HSE run on Fe2Pt3Al (Cmmm), (010) surface, 5.8 Å film (remark: doubtful: it includes the strain energy of another functional's geometry) finished: surface energy per unit area = 1.88 J/m2
rMS-RPBEl run on NbNi2Si2 (I4/mmm), (100) surface, 7.2 Å film (remark: doubtful: it includes the strain energy of another functional's geometry) finished: surface energy per unit area = 2.43 J/m2
r²SCAN run on BaSrPt (F4̄3m, #216), (110) face, t_film = 10.5 Å finished: surface energy per unit area = 0.49 J/m2
HSE run on Ta₃V₂C₅ (I4/mmm, #139), (110) face, t_film = 6.5 Å (remark: doubtful: it includes the strain energy of another functional's geometry) finished: surface energy per unit area = 1.53 J/m2
HSE run on FeSi-type PdGa, (001) face, t_film = 9.8 Å (remark: doubtful: it includes the strain energy of another functional's geometry) finished: surface energy per unit area = 1.17 J/m2
r²SCAN run on PtNiCu₂Al₆ (Cm, #8), (010) face, t_film = 6.2 Å finished: surface energy per unit area = 1.47 J/m2
r²SCAN run on CaCu₄P₂ (P4₂/mnm, #136), (001) face, t_film = 7.5 Å finished: surface energy per unit area = 1.11 J/m2
AM05 run on TiRhPtZn (I4̄m2, #119), (100) face, t_film = 10.0 Å (remark: doubtful: it includes the strain energy of another functional's geometry) finished: surface energy per unit area = 2.60 J/m2
r²SCAN run on Mn₃Fe (P6₃/mmc, #194), (101̄1) face, t_film = 11.5 Å finished: surface energy per unit area = 3.55 J/m2
SevenNet-0 (machine-learned potential) run on Mn₃Cu₄Ge₂ (P6̄2m, #189), (101̄0) face, t_film = 17.9 Å finished: surface energy per unit area = 1.01 J/m2
HSE03+SOC run on NbPt₂ (Immm, #71), (100) face, t_film = 7.0 Å (remark: doubtful: it includes the strain energy of another functional's geometry) finished: surface energy per unit area = 2.46 J/m2
vdW-DF-cx run on La4N2O (R-3m), (11-20) surface, 5.4 Å film (remark: doubtful: it includes the strain energy of another functional's geometry) finished: surface energy per unit area = 1.44 J/m2
GGA-PBEsol run on ZnO (I4cm, #108), (110) face, t_film = 13.5 Å finished: surface energy per unit area = 0.98 J/m2
GAM run on Cs₂NiPo₂ (Immm, #71), (010) face, t_film = 12.6 Å (remark: doubtful: it includes the strain energy of another functional's geometry) finished: surface energy per unit area = 0.29 J/m2
GGA-PBEsol run on Mo₂RuTe₄ (P1̄, #2), (010) face, t_film = 13.9 Å finished: surface energy per unit area = 0.32 J/m2
SCAN+rVV10 run on CaMgIn (Pnma, #62), (100) face, t_film = 7.7 Å (remark: doubtful: it includes the strain energy of another functional's geometry) finished: surface energy per unit area = 0.92 J/m2
HSE run on Cu5Si (P-62m), (10-10) surface, 7.6 Å film (remark: doubtful: it includes the strain energy of another functional's geometry) finished: surface energy per unit area = 1.36 J/m2
GGA-PBEsol run on Fe₃RhCo₂ (P4/mmm, #123), (110) face, t_film = 6.0 Å finished: surface energy per unit area = 2.51 J/m2
PET-MAD-S 1.6 (machine-learned potential) run on Ir3Al4 (R-3m), (0001) surface, 13.5 Å film finished: surface energy per unit area = 1.71 J/m2
r²SCAN run on W₃B (Cmcm, #63), (010) face, t_film = 13.8 Å finished: surface energy per unit area = 3.29 J/m2
HISS run on K₂BaCd₂Te₄ (C2/m, #12), (010) face, t_film = 6.9 Å (remark: doubtful: it includes the strain energy of another functional's geometry) finished: surface energy per unit area = 0.45 J/m2
r²SCAN run on Nb₄VGe₃ (I4/mcm, #140), (100) face, t_film = 10.0 Å finished: surface energy per unit area = 2.53 J/m2
GAM run on orthorhombic RuB₂, (100) face, t_film = 14.3 Å (remark: doubtful: it includes the strain energy of another functional's geometry) finished: surface energy per unit area = 2.72 J/m2
r²SCAN run on Fe3Pt2Ni5 (P4/mmm), (110) surface, 3.7 Å film finished: surface energy per unit area = 2.22 J/m2
HSE12s run on Ba4PtAg2 (C2/m), (110) surface, 13.5 Å film (remark: doubtful: it includes the strain energy of another functional's geometry) finished: surface energy per unit area = 0.49 J/m2
GGA-PBEsol run on SrCaGe (F-43m), (110) surface, 13.0 Å film finished: surface energy per unit area = 0.67 J/m2
N12 run on ScHfCu (P4/nmm, #129), (100) face, t_film = 7.8 Å finished: surface energy per unit area = 1.88 J/m2
GGA-PBEsol run on SrRhPdP₂ (I4̄m2, #119), (100) face, t_film = 4.1 Å finished: surface energy per unit area = 0.95 J/m2
HSE run on half-Heusler TiNiSb, (110) face, t_film = 10.4 Å (remark: doubtful: it includes the strain energy of another functional's geometry) finished: surface energy per unit area = 1.20 J/m2
GGA-PBEsol run on Mg₂Cd₃Te₅ (Imm2, #44), (100) face, t_film = 9.2 Å finished: surface energy per unit area = 0.30 J/m2
HISS run on AgCuF₆ (R3̄, #148), (112̄0) face, t_film = 13.1 Å (remark: doubtful: it includes the strain energy of another functional's geometry) finished: surface energy per unit area = 0.62 J/m2
GGA-PBEsol run on NaSnF₂Cl (P2₁/m, #11), (001) face, t_film = 7.7 Å finished: surface energy per unit area = 0.14 J/m2